| Compound | Space group | Case | Functional | Remark | Result |
|---|---|---|---|---|---|
| GaS | - | sheet, -1.5% uniaxial strain in its plane, at right angles to a shortest lattice vector | PET-OMAD-S+D3(BJ) (machine-learned potential) | - | E_strained − E_unstrained 1.644 meV/atom; in-plane uniaxial stress (+ tensile, − compressive) -1.267 N/m |
| delta-NW | - | under biaxial strain of +2% in the (0001) plane | PBEsol | without LO-TO splitting | top zone-centre optical mode 472 1/cm |
| O9RbSn3V | P-6c2 | - | PBE+U | - | E_form -1.95 eV per atom |
| Ag6AlBi | Pmm2 | - | CHGNet 0.3.0 (machine-learned potential) | - | average volume per atom 19.5 Å3/atom |
| MgCd2ZnS4 | Cm | - | MACE-MPA-0+D3(BJ) (machine-learned potential) | - | average volume per atom 23.0 Å3/atom |
| FeCo3S8 | R-3 | - | LDA | - | D(E) averaged from about 0.4 eV below to about 0.4 eV above E_F 0.557 states/eV per atom; spin polarization near E_F 30.21 %; largest on-site spin moment 0.698 Bohr magnetons |
| Ga2Na6Zn | R-3m | - | LDA | - | E_form -0.01 eV per atom |
| Se4WZr | P2/m | - | r²SCAN+rVV10 | - | theoretical band gap E_g 0.00 eV |
| CuAu-ordered Ga0.5Al0.5N | P-4m2 | - | HSE06@PBE | - | theoretical smallest direct gap 4.180 eV |
| antifluorite Na2Te | - | uniaxial ε_[111] = +2.4%, ε_⊥ = 0 | MACE-MPA-0+D3(BJ) (machine-learned potential) | - | E_strained − E_unstrained 2.146 meV/atom; σ (uniaxial, tension positive) 0.925 GPa |
| CuW | P4/nmm | under biaxial strain of +0.8% in the (100) plane | PBEsol | - | c lattice constant 5.539 Å; mass per unit volume 14.71 g/cm3; mean nearest-neighbour distance 2.572 Å; shortest W nearest-neighbour distance 2.626 Å; distance from W to its farthest first-shell neighbor 3.202 Å; strain component in the direction normal to (100) -0.898 % |
| CdSeSn4Te4 | Fmm2 | at the lattice parameters of PbSn4SeTe4 | PBE | - | D(E) averaged from about 0.2 eV below to about 0.2 eV above E_F 0.123 states/eV per atom |